Calculated properties

Compound	Space group	Case	Theory	Median phonon mean free path for heat conduction [nm]	Median group velocity of heat-carrying phonons [km s⁻¹]	Median τ of heat-carrying phonons [ps]
NiPO4	Pnma	at 600 K	r²SCAN+U	14	3.5	3.8
MgAsS3	C2/m	T = 600 K	r²SCAN+rVV10	29	2.9	8.0
NaSmCoWO6	P21	at 300 K	r²SCAN+U	42	2.7	14
Al2CaSiN4	Pmn21	T = 300 K	r2SCAN	180	5.3	30